We ran r²SCAN+SOC on a neutral Pt-site vacancy (V_Pt) in rhombohedral Al3PtLa2 (R-3m) (24-atom simulation cell) and found that its density of electronic states g(E) within roughly 0.4 eV on either side of the Fermi level is 0.537 states/eV per atom. When orthorhombic AlCsSe2 (Ama2) is calculated with GGA-PBEsol, the me* is 0.31 m_e. We ran r²SCAN on Li on the Ag site (Li_Ag) in tetragonal AgPd6Sb (P4/mmm) (1-in-4 replacement) and found that its substitution energy is -0.8 eV. When N substituting for O in MoOCl4 (I4) (1 in 4) is calculated with HSE06+D3(BJ) (remark: doubtful: the run may have ended in a false, metastable or unconverged electronic or spin state), the calculated max. energy gap near EF is 1.798 eV. We ran SevenNet-0 (machine-learned potential) on monoclinic Nb2PdS4Se2 (C2/m) (remark: doubtful: it includes the strain energy of another functional's geometry) and found that its enthalpy of formation is -0.7 eV/atom. We ran DFT-LDA on the (101) tetragonal RhFe4Zr5 surface (P4/mmm) (t_film = 9.3 Å) and found that its total magnetic moment per atom is 0.4 μB/atom. We ran r²SCAN on the (10-10) trigonal In6PtSr2 surface (P-3m1) (t_film = 5.7 Å) (remark: doubtful) and found that its density of electronic states g(E) within roughly 0.2 eV on either side of the Fermi level is 0.441 states/eV per atom. When Pb on the Bi site (Pb_Bi) in cubic BiPtSe (P2_13) (1-in-8 replacement) is calculated with r²SCAN+SOC (remark: doubtful: it includes the strain energy of another functional's geometry), the substitution energy is -0.3 eV. When a neutral Mo-on-W antisite (Mo_W) in tetragonal ordered Ta3W0.5Mo0.5 (I4/mmm) (supercell size: 32 atoms, reference: pure elements) is calculated with N12 (remark: doubtful: it includes the strain energy of another functional's geometry), the energy of formation is -0.2 eV. When the (110) monoclinic Co2Fe3Mn2 surface (C2/m) (t_film = 7.6 Å) is calculated with GGA-PBEsol, the total magnetic moment per atom is 1.9 μB/atom. We ran r²SCAN on the (11-20) rhombohedral cesium hexafluoroaurate surface (R-3) (t_film = 8.0 Å) and found that its calculated smallest direct gap is 2.982 eV. When a neutral Sc-on-Ga antisite (Sc_Ga) in tetragonal Ga2RhSc3 (P4/mmm) (24-atom simulation cell) is calculated with SOGGA, the density of electronic states g(E) within roughly 0.4 eV on either side of the Fermi level is 0.754 states/eV per atom. We ran DFT-LDA on the (10-10) surface of CsIBr2 (R-3m) (11.1 Å film) (remark: doubtful: it includes the strain energy of another functional's geometry) and found that its surface energy per unit area is 0.2 J/m². We ran GGA-PBEsol on a neutral Al-on-Rh antisite (Al_Rh) in cubic Al2RhRu (Fm-3m) (supercell size: 32 atoms, reference: pure elements) (remark: doubtful) and found that its energy of formation is 1.5 eV. When Si on the C site (Si_C) in hexagonal Hf4C2SbTe (P-6m2) (1-in-8 replacement) is calculated with HSE, the density of electronic states g(E) within roughly 0.4 eV on either side of the Fermi level is 0.272 states/eV per atom. When orthorhombic Pt2TiZrSi2 (Pmc2_1) is calculated with v2-sregTM, the density of electronic states g(E) within roughly 0.4 eV on either side of the Fermi level is 0.364 states/eV per atom. When Fe on the Ge site (Fe_Ge) (6-fold site) in titanite-type CaGe2O5 (C2/c) (1-in-8 replacement) is calculated with GGA-PBEsol, the net μ_spin per cell is 4 Bohr magnetons and the largest on-site spin moment is 2.956 Bohr magnetons. We ran MS-PBEl on F substituting for O (site 2 of 4) in Sc2ZnO4 (R3m) (1 in 16) (remark: doubtful: it includes the strain energy of another functional's geometry) and found that its substitution energy is 1.8 eV. When tetragonal RuNb2Ta2 (I4/mmm) is calculated with HSE, the calculated band gap Eg is 0.0 eV. We ran r²SCAN on the (100) tetragonal NiCoCaSi2 surface (I-4m2) (t_film = 7.7 Å) (remark: doubtful: the cells may differ in a second way, such as a distortion that only some of them made, so their differences needn't come from the stated change) and found that its density of electronic states g(E) within roughly 0.2 eV on either side of the Fermi level is 0.609 states/eV per atom. We ran r²SCANh on wolframite-type indium vanadate and found that its calculated max. energy gap near EF is 2.862 eV and its calculated energy gap between occupied and unoccupied states is 2.862 eV. We ran HSE on a (001) film of Ru2Co3 (about 13 Å thick ({110} on the underlying cubic axes), with Ir for the outermost Ru) and found that its calculated band gap Eg is 0.0 eV. When the (100) tetragonal Mn2ZrB2 surface (I4/mmm) (t_film = 11.8 Å) is calculated with r²SCAN, the mean distance to the closest neighbouring atom is 2.102 Å, the distance between the top and bottom atomic planes of the slab is 10.75 Å and the minimum nearest-neighbour distance is 1.659 Å. We ran HISS+SOC on a (100)-oriented film of InZrSc (thickness ~8 Å, Pb replacing the outermost In atoms) and found that its workfunction is 3.2 eV.